DFT results

Formula & System & Theory & Remark & Log10 of the zero-point-corrected forward rate per second (at 125 °C) & Log10 of the zero-point-corrected forward rate per second (at 400 °C) & Log10 of the zero-point-corrected reverse rate per second (at 125 °C) & Log10 of the zero-point-corrected reverse rate per second (at 400 °C) \\
\hline
a regular Al-O bond near the interface of Al2SiO5 on GaN(0001) & 1.4 Å into the amorphous Al2SiO5 from interface 1, the Ga face, (0001), of GaN against Al2SiO5, total charge 0, reaction: Al-O + H2 → Al-H + H-O & HISS + transition-state theory with a kT/h prefactor & one path at one site in one model; the bonds that change differ from those named; not checked against measurements & -21.0 & -6.9 & 5.8 & 8.9 \\